When the reaction cyclo[C(C(C)(CH2))CHCHCCHCH]* → cyclo[C(C(C)(CH))CHCHCCHCH]* + H* on Ru(10-11) is calculated with harmonic transition-state theory on RPBE//rev-vdW-DF2, the log10 of the rate constant of the forward reaction in s⁻¹ at 200 °C is 5.4, the log10 of the rate constant of the forward reaction in s⁻¹ at 300 °C is 6.8, the log10 of the rate constant of the forward reaction in s⁻¹ at 400 °C is 7.8 and the base-10 logarithm of the per-site reverse rate constant in s⁻¹ at 300 °C and unit coverages is 5.9.
When NH$_{3}$* → NH$_{2}$* + H* on Cp-precovered Rh(111) (1.9 Cp/nm²) (slab cell with a surface area of 1.57 nm²) is calculated with harmonic transition-state theory on r²SCAN+rVV10//rev-vdW-DF2 (remark: the same calculation in rev-vdW-DF2 missed its lab check on clean surfaces' barriers; the slab's lower magnetic state isn't used), the log10 of the rate constant of the forward reaction in s⁻¹ at 200 °C is 1.2, the log10 of the rate constant of the forward reaction in s⁻¹ at 300 °C is 3.2, the log10 of the rate constant of the forward reaction in s⁻¹ at 400 °C is 4.7, the base-10 logarithm of the per-site reverse rate constant in s⁻¹ at 300 °C and unit coverages is 2.9 and the log10 γ (reaction probability per gas-phase collision with the surface, no blocking by the layer, 300 °C) is -4.1.
We ran harmonic transition-state theory on RPBE//rev-vdW-DF2 on the reaction Mo(PhEt)* + O* → Mo* + cyclo[C(CH2CH3)(O)CHCHCHCHCH]* on Mo(110) (PhEt: ethylbenzene) (remark: the saddle is only one stage's, and another may be higher; the barrier may be far too high, as the path may not begin at the reactant's lowest pose; DFT didn't follow the whole path) and found that its log10 of the forward rate coefficient in s⁻¹ per surface site at 200 °C, for unit coverages of the reactants is -18.8, its log10 of the forward rate coefficient in s⁻¹ per surface site at 300 °C, for unit coverages of the reactants is -13.4, its log10 of the forward rate coefficient in s⁻¹ per surface site at 400 °C, for unit coverages of the reactants is -9.5 and its base-10 logarithm of the per-site reverse rate constant in s⁻¹ at 300 °C and unit coverages is 2.4.
We ran harmonic transition-state theory on rev-vdW-DF2 on AlH$_{2}$Cl(ads) → AlH$_{2}$(ads) + Cl(ads) on CoAl(110) with mixed Al/Co termination (remark: this method missed its lab check on barriers) and found that its log10 of the rate constant of the forward reaction in s⁻¹ at 200 °C is 2.4, its log10 of the rate constant of the forward reaction in s⁻¹ at 300 °C is 4.1, its log10 of the rate constant of the forward reaction in s⁻¹ at 400 °C is 5.2, its base-10 logarithm of the per-site reverse rate constant in s⁻¹ at 300 °C and unit coverages is 9.3 and its reactive sticking coefficient at 300 °C (log10) is 0.0.